{"compound": "akimotoite (magnesium metasilicate)", "system": "+4.5% uniaxial strain along [0001], other dimensions held", "method": "SOGGA", "strain energy [meV atom⁻¹]": 17.50, "σ (uniaxial, tension positive) [GPa]": 14.05}
{"compound": "tetragonal CsK2BiO4", "space_group": "I-42m, tetragonal", "system": "at 5 GPa", "method": "vdW-DF3-opt2", "V/N [A^3/atom]": 20}
{"compound": "hexagonal Ta2ZrN3", "space_group": "P-62c, hexagonal", "method": "LDA", "remark": "doubtful: it includes the strain energy of another functional's geometry", "E_form [eV per atom]": -1.7}
{"compound": "hexagonal Pd5In", "space_group": "P-6m2, hexagonal", "method": "PBEsol", "electron-phonon resistivity at 300 K [micro-ohm cm]": 29}